First-principles data

1. 2H-tungsten disulfide (P6₃/mmc, #194), Zr-for-W substitution, 1 in every 8 substituted: r2SCAN+D3(BJ) (remark: doubtful) net spin magnetic moment per cell 0.312 Bohr magnetons, largest local magnetic moment (spin contribution) 0.048 Bohr magnetons